Relaxed structures from a DFT study of Al on Ga's site next to Be on Ga's site in Ga2O3 (C2/m); at a 6-fold site of Ga and a 4-fold site of Ga

They can include metastable forms, forms that only their symmetry keeps from distorting, and reference structures, such as a clean host or a free molecule. Many lattices were held, and may come from another functional. Learned potentials proposed many of the starting structures, and made any amorphous part.

A supercell with the defect (1 Al, 1 Be, 30 Ga and 48 O atoms, net moment 1 μB), relaxed in r2SCAN:
80
Lattice="-7.5171 -1.5199 5.6388 -6.1283 7.5996 -0.0022 -4.7395 -7.5996 -5.6432" pbc="T T T"
O -8.844 -3.049 -5.282
Ga -7.029 -6.093 -4.589
Ga -6.957 -3.043 -4.595
O -5.068 -6.103 -4.276
O -11.165 -1.577 -4.267
Ga -4.06 -4.58 -4.003
Ga -10.188 -3.145 -3.976
Ga -10.195 -0.034 -3.984
O -7.309 -7.615 -3.42
O -7.329 -4.566 -3.426
O -7.299 -1.518 -3.435
O -9.791 -6.08 -2.388
O -9.708 -3.044 -2.198
O -3.594 -1.447 -2.163
O -9.695 0 -2.213
O -9.687 3.051 -2.232
Ga -6.807 -4.558 -1.668
Ga -12.964 -3.043 -1.669
Ga -6.807 -1.512 -1.665
Ga -12.93 -0.006 -1.659
Ga -6.806 1.506 -1.669
O -11.969 -4.575 -1.382
O -5.823 -3.039 -1.382
O -11.957 -1.532 -1.371
O -5.792 -0.005 -1.364
O -11.947 1.521 -1.377
O -5.85 3.049 -1.386
Ga -10.038 1.531 -1.05
Ga -10.078 -7.63 -1.048
Ga -10.073 -4.53 -1.03
Ga -3.913 -3.023 -1.05
Ga -10.043 -1.507 -1.038
Al -3.951 0.017 -0.984
O -8.177 -4.587 -0.393
O -14.302 -3.038 -0.363
O -8.142 -1.512 -0.355
O -14.314 0.034 -0.399
O -2.098 0.008 -0.366
O -8.158 1.518 -0.374
O -8.157 4.561 -0.361
O -10.235 -6.083 0.305
O -4.1 -1.462 0.337
O -10.203 3.057 0.339
O -10.215 -3.034 0.372
O -16.358 -1.522 0.351
O -10.207 0.001 0.358
O -4.184 1.467 0.376
Ga -8.312 -3.014 1.046
Ga -14.464 -1.524 1.041
Ga -14.444 1.524 1.029
Ga -8.276 3.015 1.042
Ga -8.338 6.071 1.04
Ga -8.282 0.033 1.052
O -12.553 -4.553 1.373
O -6.4 -2.988 1.367
O -12.552 -1.502 1.353
O -6.368 0.162 1.387
O -12.531 1.537 1.373
Be -5.484 1.512 1.426
O -6.357 2.877 1.377
Ga -11.558 -3.023 1.693
Ga -5.44 -1.408 1.65
Ga -11.532 0.009 1.689
Ga -11.533 3.075 1.658
O -8.687 -4.547 2.178
O -8.664 -1.491 2.198
O -14.81 0.005 2.189
O -8.756 1.526 2.205
O -8.669 4.537 2.193
O -11.099 3.024 3.445
O -11.094 6.081 3.428
O -11.126 -0.063 3.482
Ga -8.258 -1.508 3.989
Ga -8.255 1.52 3.968
Ga -14.351 3.05 3.956
O -7.236 0.011 4.261
O -13.371 4.577 4.262
Ga -11.472 1.483 4.629
Ga -11.458 4.547 4.585
O -9.575 1.509 5.297

A supercell with the defect (1 Al, 1 Be, 30 Ga and 48 O atoms, net moment 1 μB), relaxed in HSE06:
80
Lattice="-7.5171 -1.5199 5.6388 -6.1283 7.5996 -0.0022 -4.7395 -7.5996 -5.6432" pbc="T T T"
O -8.841 -3.053 -5.275
Ga -7.025 -6.095 -4.591
Ga -6.956 -3.047 -4.594
O -5.059 -6.106 -4.283
O -11.158 -1.583 -4.271
Ga -4.071 -4.581 -3.997
Ga -10.192 -3.154 -3.977
Ga -10.205 -0.039 -3.981
O -7.285 -7.615 -3.423
O -7.304 -4.571 -3.428
O -7.274 -1.522 -3.432
O -9.802 -6.079 -2.352
O -9.736 -3.047 -2.195
O -3.614 -1.453 -2.164
O -9.718 0.001 -2.214
O -9.714 3.051 -2.23
Ga -6.806 -4.559 -1.666
Ga -12.955 -3.044 -1.667
Ga -6.802 -1.514 -1.66
Ga -12.93 -0.007 -1.659
Ga -6.804 1.508 -1.669
O -11.968 -4.577 -1.382
O -5.83 -3.042 -1.376
O -11.964 -1.531 -1.367
O -5.8 -0.004 -1.374
O -11.956 1.519 -1.374
O -5.852 3.049 -1.395
Ga -10.084 -7.65 -1.01
Ga -10.081 -4.507 -0.993
Ga -3.918 -3.023 -1.047
Ga -10.046 -1.502 -1.041
Al -3.954 0.016 -0.991
Ga -10.044 1.532 -1.05
O -8.18 -4.587 -0.398
O -14.302 -3.038 -0.372
O -8.147 -1.516 -0.364
O -14.316 0.034 -0.404
O -2.096 0.012 -0.377
O -8.163 1.519 -0.385
O -8.161 4.563 -0.371
O -10.235 -6.082 0.325
O -4.096 -1.46 0.347
O -10.202 3.059 0.348
O -10.215 -3.032 0.39
O -16.355 -1.527 0.369
O -10.205 0 0.364
O -4.187 1.468 0.368
Ga -14.456 -1.528 1.05
Ga -14.437 1.526 1.035
Ga -8.273 3.014 1.044
Ga -8.335 6.07 1.041
Ga -8.303 -3.007 1.056
Ga -8.277 0.036 1.052
O -12.546 -1.503 1.348
Be -5.515 1.512 1.348
O -12.548 -4.554 1.368
O -6.391 -2.982 1.367
O -6.37 0.159 1.368
O -12.523 1.539 1.366
O -6.358 2.88 1.359
Ga -11.569 -3.024 1.697
Ga -5.443 -1.397 1.653
Ga -11.536 0.01 1.682
Ga -11.538 3.079 1.654
O -8.658 -4.543 2.183
O -8.64 -1.487 2.202
O -14.787 0.004 2.188
O -8.737 1.526 2.206
O -8.646 4.537 2.196
O -11.118 3.027 3.44
O -11.119 6.087 3.433
O -11.14 -0.06 3.473
Ga -8.248 -1.504 3.991
Ga -8.25 1.52 3.967
Ga -14.344 3.051 3.963
O -7.233 0.016 4.259
O -13.375 4.579 4.269
Ga -11.474 1.483 4.617
Ga -11.458 4.543 4.58
O -9.577 1.507 5.285

A supercell with the defect (1 Al, 1 Be, 30 Ga and 48 O atoms, net moment 1 μB), relaxed in PBEsol:
80
Lattice="-7.5171 -1.5199 5.6388 -6.1283 7.5996 -0.0022 -4.7395 -7.5996 -5.6432" pbc="T T T"
O -8.837 -3.047 -5.284
Ga -7.032 -6.087 -4.579
Ga -6.943 -3.034 -4.597
O -5.067 -6.1 -4.274
O -11.158 -1.57 -4.28
Ga -4.055 -4.578 -4.012
Ga -10.186 -3.134 -3.987
Ga -10.185 -0.027 -3.995
O -7.296 -7.622 -3.424
O -7.313 -4.55 -3.429
O -7.301 -1.509 -3.438
O -9.779 -6.084 -2.387
O -9.695 -3.044 -2.214
O -3.603 -1.443 -2.166
O -9.698 -0.005 -2.214
O -9.688 3.047 -2.233
Ga -6.814 -4.559 -1.666
Ga -12.961 -3.044 -1.67
Ga -6.811 -1.516 -1.672
Ga -12.936 -0.005 -1.659
Ga -6.808 1.509 -1.657
O -11.977 -4.567 -1.371
O -5.827 -3.039 -1.376
O -11.961 -1.53 -1.375
O -11.955 1.521 -1.37
O -5.853 3.05 -1.359
O -5.802 -0.006 -1.329
Ga -10.059 -7.575 -1.133
Ga -10.055 -4.594 -1.126
Ga -3.917 -3.025 -1.059
Ga -10.047 1.526 -1.054
Ga -10.052 -1.523 -1.04
Al -3.949 0.021 -0.963
O -8.175 -4.577 -0.385
O -14.301 -3.037 -0.366
O -8.145 -1.507 -0.359
O -14.307 0.022 -0.388
O -2.096 0.002 -0.367
O -8.163 1.517 -0.369
O -8.16 4.56 -0.365
O -10.228 -6.087 0.305
O -16.356 -1.52 0.337
O -4.1 -1.467 0.337
O -10.206 3.055 0.343
O -10.215 -3.032 0.356
O -10.213 0.005 0.362
O -4.175 1.469 0.399
Ga -8.33 -3.028 1.033
Ga -14.472 -1.513 1.029
Ga -8.289 0.022 1.048
Ga -14.459 1.522 1.026
Ga -8.278 3.017 1.043
Ga -8.332 6.07 1.04
O -12.544 -4.549 1.379
O -6.411 -2.996 1.364
O -12.556 -1.503 1.36
O -6.368 0.151 1.376
O -12.541 1.537 1.381
O -6.356 2.888 1.369
Ga -5.446 -1.426 1.642
Be -5.455 1.516 1.588
Ga -11.548 -3.02 1.679
Ga -11.544 0.009 1.687
Ga -11.541 3.072 1.661
O -8.705 -4.552 2.185
O -8.675 -1.499 2.196
O -14.813 0.004 2.204
O -8.744 1.521 2.207
O -8.672 4.537 2.19
O -11.1 3.025 3.447
O -11.079 6.078 3.411
O -11.138 -0.058 3.487
Ga -8.257 -1.513 3.988
Ga -8.233 1.517 3.973
Ga -14.35 3.05 3.954
O -7.244 -0.004 4.268
O -13.371 4.573 4.259
Ga -11.468 1.485 4.648
Ga -11.457 4.561 4.585
O -9.567 1.511 5.294

A supercell with the defect (1 Al, 1 Be, 30 Ga and 48 O atoms, net moment 1 μB), relaxed in RPBE:
80
Lattice="-7.5171 -1.5199 5.6388 -6.1283 7.5996 -0.0022 -4.7395 -7.5996 -5.6432" pbc="T T T"
O -8.849 -3.044 -5.295
Ga -7.048 -6.087 -4.566
Ga -6.953 -3.033 -4.589
O -5.079 -6.101 -4.26
O -11.168 -1.573 -4.266
Ga -4.05 -4.58 -4.013
Ga -10.183 -3.14 -3.984
Ga -10.181 -0.028 -3.994
O -7.346 -7.622 -3.409
O -7.366 -4.549 -3.418
O -7.349 -1.507 -3.431
O -9.746 -6.084 -2.412
O -9.645 -3.042 -2.222
O -3.556 -1.432 -2.167
O -9.65 -0.004 -2.223
O -9.639 3.05 -2.243
Ga -6.813 -4.557 -1.666
Ga -12.968 -3.043 -1.671
Ga -6.812 -1.513 -1.675
Ga -12.934 -0.005 -1.655
Ga -6.807 1.507 -1.661
O -11.971 -4.568 -1.385
O -5.816 -3.037 -1.389
O -11.95 -1.532 -1.388
O -11.943 1.522 -1.381
O -5.845 3.051 -1.376
O -5.783 -0.006 -1.346
Ga -10.052 -7.58 -1.141
Ga -10.046 -4.589 -1.131
Ga -3.904 -3.022 -1.068
Ga -10.032 1.528 -1.064
Ga -10.038 -1.521 -1.048
Al -3.942 0.02 -0.964
O -8.165 -4.58 -0.376
O -14.292 -3.036 -0.353
O -14.299 0.025 -0.38
O -2.098 0.005 -0.352
O -8.15 1.516 -0.36
O -8.148 4.559 -0.351
O -8.13 -1.505 -0.347
O -10.238 -6.088 0.287
O -10.224 -3.037 0.341
O -16.367 -1.515 0.323
O -4.111 -1.463 0.323
O -10.212 3.056 0.329
O -10.22 0.004 0.35
O -4.197 1.462 0.398
Ga -8.337 -3.029 1.039
Ga -14.48 -1.511 1.036
Ga -14.466 1.521 1.035
Ga -8.295 0.022 1.058
Ga -8.283 3.016 1.051
Ga -8.344 6.071 1.052
O -12.551 -4.548 1.393
O -6.417 -2.996 1.377
O -12.561 -1.501 1.369
O -6.372 0.16 1.394
O -12.546 1.537 1.397
O -6.358 2.877 1.383
Ga -5.443 -1.421 1.643
Be -5.45 1.513 1.573
Ga -11.539 -3.018 1.683
Ga -11.532 0.01 1.695
Ga -11.529 3.073 1.663
O -8.756 -4.551 2.19
O -8.726 -1.5 2.201
O -14.86 0.005 2.209
O -8.797 1.52 2.213
O -8.721 4.535 2.197
O -11.051 3.022 3.443
O -11.031 6.074 3.403
O -11.096 -0.067 3.491
Ga -14.357 3.051 3.95
Ga -8.273 -1.513 3.987
Ga -8.242 1.516 3.97
O -13.367 4.575 4.245
O -7.24 -0.006 4.255
Ga -11.461 1.483 4.643
Ga -11.451 4.559 4.577
O -9.56 1.509 5.31
